Simulation summary

Formula & Space group & System & Theory & Remark & Result \\
\hline
InAs (F-43m) at a substitutional Se doping level of 5.6×10²⁰ cm⁻³ (As-site dopant fraction x = 3.12%) & - & ordered neutral dopants, r2SCAN+rVV10 lattice parameters of the pristine host, spin-orbit coupling neglected & TASK on r2SCAN geometries & not checked against measurements & EF relative to the CB edge (undoped host, rigid bands, equal number of added electrons) 1.256 eV; rigid-band density of states at the Fermi level of the undoped host at the same electron concentration 3.1e+21 per eV per cm³ \\
Si(111), with one H on each top Si atom & - & etch step (*Si)3SiH + HF(g) + NH3(g) → (*Si)3SiF + H2(g) + NH3(g) (HF replacing H, with NH3 as the proton's relay), 1.15 nm² cell & HSE06-D3(BJ)//r2SCAN+rVV10 & not checked against measurements & total co-adsorption energy of the two molecules in the initial state, negative for binding -0.82 eV; ΔE (separated reactants → separated products) -0.84 eV; reaction energy with products still adsorbed, relative to the separated reactants -1.09 eV; desorption energy of the two gaseous products together 0.25 eV \\
atomic F adsorbed on Ru(0001) precovered with 3.9 CO per nm² & - & 1.02 nm² cell & optB88-vdW//rev-vdW-DF2 & the same calculation in rev-vdW-DF2 missed its lab check on clean surfaces & adsorbate binding energy (negative = attractive) -4.30 eV; adsorption energy penalty vs. the clean surface (positive = weaker binding) -0.05 eV \\
O diffusing outward at the Nb(110) surface & - & areal density 1.6 O atoms/nm², from the strongest binding site no more than 2.15 Å below the surface to the strongest one on it & RPBE + harmonic transition-state theory on rescaled rev-vdW-DF2 geometries and vibrations & - & log₁₀ k (T = 200 °C, k in s⁻¹) 10.8; log₁₀ k (T = 300 °C, k in s⁻¹) 11.2; log₁₀ k (T = 400 °C, k in s⁻¹) 11.5 \\
InGaZnO4 & P2/m & S on O's site, with its cations ordered, on the O site with 1 Ga + 3 In neighbours at a mean 2.15 Å, net spin 0 μB at charge +6 and 1 μB at charge +5, in a metastable form at charge +6 & HSE06 & it has rearranged away from the named sites; the same atoms are lower as another defect; one charge is never the lowest (negative U); an unsure charge correction & total mass-weighted distortion ΔQ (+6/+5) 5.50 amu^½ Å; ΔR_max between charge states +6 and +5 0.44 Å \\
bare TiN(100) & - & surface Ti atom (bonded to 5 N, and to Cl of the adsorbate; 0.1 Å above the adsorbate-free surface's top heavy atom) beside adsorbed atomic Cl, coverage 0.86 per nm² & RPBE ΔSCF on r2SCAN+rVV10 geometries & its lab check passed, but had no case like this & XPS chemical shift of Ti 2p3/2 from the substrate component 0.44 eV \\
4H-SiC & P63mc & substitutional Ga impurity at the Si site, at the h site of Si, total magnetic moment 1 μ_B for q = 0 and 0 μ_B for q = -1 & HSE06 & - & total mass-weighted distortion ΔQ (0/-1) 0.75 amu^½ Å; ΔR_max between charge states 0 and -1 0.06 Å \\
one Cu atom on free-standing monolayer 1H-MoS2 with a vacancy of one Mo and all its six S neighbours & - & - & r2SCAN+rVV10 & this method missed its lab check; the empty opening is metastable & −ΔE_ads at the most stable site, relative to the free atom 5.05 eV; energy at the most stable site relative to bulk Cu -0.92 eV; energy of the lowest-energy site referenced to the adatom on the pristine sheet -3.27 eV \\